r2SCAN+rVV10 with HSE06 band edges run on film of Sn(100) on Sn-terminated SrSnO₃(010) finished: Schottky barrier Φn = 0.71 eV
r2SCAN with HSE06 band edges run on Pb on a GaN(0001) substrate (remark: this method failed its lab check) finished: Schottky barrier Φn = 0.80 eV, Schottky barrier Φp = 2.35 eV; vs expt.: Pb on GaN: Schottky barrier for electrons 0.73 eV ((0001) face, laterally homogeneous, extrapolated to n=1, I/V)
r2SCAN+rVV10 with HSE06 band edges run on film of W(110) on KBr(110) finished: Schottky barrier Φn = 1.66 eV
r2SCAN with HSE06 band edges run on PdH on 3C-SiC(001) (remark: this method failed its lab check) finished: Schottky barrier Φn = 0.83 eV, Schottky barrier Φp = 1.39 eV